DFT results

gaseous tris(ethylcyclopentadienyl)yttrium (Y(EtCp)3), Y atom (bonded to 15 C), isolated molecule by HSE06 ΔSCF on r2SCAN+rVV10 geometries (remark: its lab check passed, but lacked some of these elements; less sure for a transition metal in a compound) -> core-level Y 3d5/2 binding-energy shift (relative to Y bonded to 15 C in gaseous YCp3) -0.35 eV
hexagonal C [No. 194], decohesion between adjacent (0001) planes, graphite-like structure, interplanar spacing of 3.33 Å at the cut by r2SCAN+rVV10 -> traction (at a rigid opening of 0.15 Å) 1.45 GPa, traction (at a rigid opening of 0.3 Å) 2.13 GPa, traction (at a rigid opening of 0.45 Å) 2.39 GPa, traction (at a rigid opening of 0.52 Å) 2.41 GPa, traction (at a rigid opening of 0.6 Å) 2.40 GPa, traction (at a rigid opening of 0.8 Å) 2.29 GPa
diamond cubic Si [No. 227], B_Si–Va_Si, charge 0, Cs symmetry, local vibrational mode: the 2nd highest of 2 by r2SCAN meta-GGA -> harmonic wavenumber 693 cm-1, harmonic wavenumber (64-site cell, one k-point) 681 cm-1, harmonic wavenumber (¹⁰B in place of ¹¹B at the defect's B) 720 cm-1, harmonic wavenumber (³⁰Si in place of ²⁸Si at a Si 2.03 Å from the defect's B) 690 cm-1
hexagonal Ru [No. 194], free-standing (10-10) nanofilm (thickness 0.94 nm), 8-atomic-layer slab, Ru-terminated on both sides with an unrelaxed first interlayer spacing of 0.78 Å by RPBE on rescaled r2SCAN geometries (remark: not checked against measurements) -> excess energy over the bulk crystal (0 K) 0.506 eV/atom, excess energy per nominal surface area (0 K) 2.75 J/m²
a (111) superlattice of perovskite SrTiO3 and SrSnO3, 1 and 1 cation planes in turn, stress-free, space group P21/c, pseudocubic axes a ≤ b ≤ c by PBEsol on r2SCAN+rVV10 geometries (remark: this method missed its lab check) -> optical permittivity along a 4.99, optical permittivity along b 5.01, optical permittivity along c 5.01
α-quartz SiO2, Si_i, charge +3, spin 1/2, about C1 symmetry, nucleus: O with 3 Si at 1.72 to 1.78 Å, 1.78 Å from the atom with the most spin by DD-PBE0 on HSE06 geometries (remark: this charge is never the stable one) -> isotropic ¹⁷O hyperfine coupling a -59.6 MHz, axial ¹⁷O hyperfine coupling b (A∥ = a + 2b) -8.46 MHz, quadrupole coupling eQVzz/h of ¹⁷O 6.10 MHz, net spin on the atom (in its Voronoi cell) 0.054 electrons
gaseous TaF(OH)⁺, triplet, cation of: fluoro(hydroxo)tantalum by ωB97X-D3(BJ) -> Hirshfeld charge on the Ta atom 1.13 e, Hirshfeld charge on the F atom -0.15 e, Hirshfeld charge on the hydroxo ligand 0.02 e, Hirshfeld spin population on the Ta atom 1.95, Hirshfeld spin population on the F atom 0.03, Hirshfeld spin population on the hydroxo ligand 0.02
reaction MoCp(CO)2(NO)* → Mo(cyclo[CCHCHCHCH])(CO)2(NO)* + H* on Mo(110) precovered with 1.7 (Cp) per nm², slab cell with a surface area of 1.75 nm² by r2SCAN+rVV10//rev-vdW-DF2 (remark: the same calculation in rev-vdW-DF2 missed its lab check on clean surfaces' barriers; the barrier may be too high, as the path starts above the reactants' lowest state) -> energy of the transition state relative to the gas-phase reactant -4.65 eV
monoclinic HfO2, Mg_Hf, most stable geometry for each charge state by DD-r2SCAN (remark: not checked against measurements) -> relaxation volume (charge -2, Fermi level at the valence band top) 3.2 Å³, relaxation volume (charge -2, Fermi level at the conduction band bottom) 0.7 Å³, slope of the formation energy with tensile biaxial strain in the (001) plane (charge -2, Fermi level at the valence band top) -49 meV/%, slope of the formation energy with tensile strain under uniaxial stress along [100] (charge -2, Fermi level at the valence band top) -96 meV/%
vacancy-compensated Sc-doped ZrO2 (monoclinic, P21/c) with 18.8% Sc on cation sites and 4.69% vacancies on O sites, fully relaxed Zr26Sc6O61 supercell, one special quasi-random structure by DFT (PBEsol) (remark: not checked against measurements) -> shortest edge of the pseudocubic cell 5.147 Å, middle edge of the pseudocubic cell 5.177 Å, longest edge of the pseudocubic cell 5.281 Å
gaseous Nb(NMe2)4, name: tetrakis(dimethylamido)niobium by r2SCAN-D4//ωB97X-D3(BJ) (remark: not checked against measurements) -> vertical ionization energy 5.43 eV, adiabatic ionization energy 4.70 eV
Si interstitial within a freestanding 2H-WS2 monolayer by dielectric-dependent range-separated hybrid r2SCAN -> most stable charge with Fermi level in mid gap 0.00 e, highest stable charge 1 e, lowest stable charge -1 e
fourth transition state in the aqueous cleavage of the Si-O bond of Si(OH)F2-OSi(OH)3 (a cluster model of SiO2) by water, 3 further explicit waters, in pure water, associative path; at this point: Si-O breaks by B3LYP-D4/C-PCM -> Si-O distance (bond to the leaving group) 2.238 Å, magnitude of the imaginary frequency 119 cm-1
rutile TiO2 with 2 Ti replaced by Al and 1 oxygen vacancy in a supercell of 16 formula units, lowest arrangement found, (001) film at -2% biaxial strain, space group Fmm2, the ideal rutile cell's axes a ≤ b by PBEsol on r2SCAN+rVV10 geometries (remark: this method missed its lab check; the rutile cell can't hold a distortion that may lower it) -> optical permittivity along a 6.38, optical permittivity along b 6.38, optical permittivity along c 7.66
the reaction MoCl5(g) + 13/8 Si2H6(g) → MoSi2(s) + 5/4 SiCl4(g) + 39/8 H2(g) by RPBE//rev-vdW-DF2 (remark: this method missed its lab check, putting depositions too far uphill) -> electronic reaction energy -4.54 eV, reaction free energy with each gas at 1 bar (200 °C) -6.13 eV, reaction free energy with each gas at 1 bar (300 °C) -6.42 eV, reaction free energy with each gas at 1 bar (400 °C) -6.71 eV
neutral complex [Zn(C2H4NO2)(OH)(H2O)3] in water, octahedral, singlet, ligand bound by 1 amine N and 1 carboxyl O; ligand, in any protonation state: glycinate by B3LYP-D4/C-PCM with no outer waters -> bond length from Zn to the ligand's carboxyl O 2.102 Å, bond length from Zn to the ligand's amine N 2.145 Å, bond length from Zn to hydroxide 1.956 Å, shortest bond length from Zn to water 2.242 Å, longest bond length from Zn to water 2.285 Å